Calculated properties

BaYMn2O5 in P4/nmm, no. 129 by r2SCAN+U -> rms displacement of Ba along c at 298 K 0.099 angstrom, rms vibrational amplitude of barium in a direction perpendicular to c at 298 K 0.081 angstrom, rms displacement of Y along c at 298 K 0.072 angstrom, rms vibrational amplitude of yttrium in a direction perpendicular to c at 298 K 0.067 angstrom, rms displacement of Mn along c at 298 K 0.071 angstrom, rms vibrational amplitude of manganese in a direction perpendicular to c at 298 K 0.059 angstrom
ordered Bi2Te0.5S2.5 in C2/m, no. 12 by r2SCAN with spin–orbit coupling (remark: The undoped crystal's own electrons and holes change the coefficient by 10 μV/K or more up to 10¹⁸ per cm³ at 300 K, up to 10²⁰ at 600 K and up to 10²⁰ at 900 K, and the second set's often at heavier doping and lower temperature too. Those values, of which some even have their sign reversed, hang on the gap, and on giving electrons and holes the same relaxation time. r2SCAN usually makes a gap too narrow. HSE06 gives these bands a gap of 0.33 eV) -> Seebeck coefficient α at room temperature without doping -215 μV/K, Seebeck coefficient α at 600 K without doping -142 μV/K, Seebeck coefficient α at 900 K without doping -123 μV/K
Tl2Hg2PdCl8 in C2/m by r2SCAN+rVV10 -> Tl-projected ⟨ωph⟩ 41 1/cm, Hg-projected ⟨ωph⟩ 67 1/cm, Pd-projected ⟨ωph⟩ 155 1/cm, Cl-projected ⟨ωph⟩ 165 1/cm
Cu2CdGeSeS3 in Cm, no. 8, free holes by r2SCAN with spin–orbit coupling (remark: The undoped crystal's own electrons and holes change the coefficient by 10 μV/K or more up to 10¹⁸ per cm³ at 600 K and up to 10¹⁹ at 900 K, and the second set's often at heavier doping and lower temperature too. Those values, of which some even have their sign reversed, hang on the gap, and on giving electrons and holes the same relaxation time. r2SCAN usually makes a gap too narrow. HSE06 gives these bands a gap of 1.40 eV) -> maximum power factor divided by relaxation time at room temperature 18 ×10¹⁰ W/(m K² s), maximum power factor divided by relaxation time at 600 K 50 ×10¹⁰ W/(m K² s), maximum power factor divided by relaxation time at 900 K 76 ×10¹⁰ W/(m K² s)
SrCaZnSbAs in Cmc2_1, no. 36 by r2SCAN+rVV10 -> rms displacement u_rms of As along [100] at T = 298 K 0.083 angstrom, rms displacement of As along the b axis at 298 K 0.093 angstrom, rms displacement of As along c at 298 K 0.087 angstrom
Ti3AlC4 in Pm-3m by r²SCAN -> Al–C nearest-neighbor distance 2.16 angstrom, Ti–C nearest-neighbor distance 2.16 angstrom
NdAl3(BO3)4 in R32, no. 155 by r²SCAN -> percent a-axis strain at 1% volumetric strain 0.22, percent c-axis strain at 1% volumetric strain 0.56
VO2 in C2/m, no. 12, at 300 K by r2SCAN+U -> cutoff frequency for 50% of the phonon heat transport 106 1/cm, cutoff frequency for 90% of the phonon heat transport 279 1/cm